Computed values

Task: estimate the PBEsol result for delafossite AgRhO2 (space group R-3m).
Answer: mean phonon linewidth-to-frequency ratio at room temperature in PBEsol 0.9 %, smallest eigenvalue of κ_lat (PBEsol, phonon BTE, T = 300 K) 33.41 W/(m·K), max/min anisotropy ratio of κ_lat at room temperature from Boltzmann transport calculations using the PBEsol functional 2.00, lattice thermal conductivity along the most conductive direction at room temperature from the Boltzmann transport equation with PBEsol 66.81 W/(m·K), phonon mean free path at 50% cumulative lattice thermal conductivity at room temperature (BTE, PBEsol) 81.3 nm and κ_l,avg (300 K, isotopically pure, BTE, PBEsol) 56.15 W/(m·K)